α-quartz SiO2 (space group P3221), Al on Si's site next to interstitial Li, charge -1, spin 1/2, about C1 symmetry, nucleus: O with 2 Si at 1.66 to 1.73 Å and 1 Li at 1.83 Å, 1.73 Å from the atom with the most spin by DFT-HSE06 (remark: this charge is never the stable one) → isotropic hyperfine parameter a for ¹⁷O -158 MHz, ¹⁷O dipolar hyperfine coupling T (A∥ = a_iso + 2T) -29.8 MHz, Voronoi atomic spin population ρ 0.177 electrons, s-projected spin magnetization within the atom's PAW sphere 0.017 electrons, PAW-sphere p spin population of the atom 0.127 electrons
hydroxylated monoclinic HfO2(-111), with 2.3 terminal OH and 2.3 bridging OH per nm², C atom (in C12H30N4W; bonded to 3 H and N; C-N 1.48 Å) of reacted W(NtBu)2(NMe2)2 (turned into C12H31N4OW (with OH from the slab, on Hf and O)), coverage 0.57 per nm² by HSE06 ΔSCF on r2SCAN+rVV10 geometries (remark: its lab check passed, but had no case like this; other products may be lower) → C 1s binding energy (referenced to the vacuum level of the adsorbate-free surface, calibrated to one measured line) 289.64 eV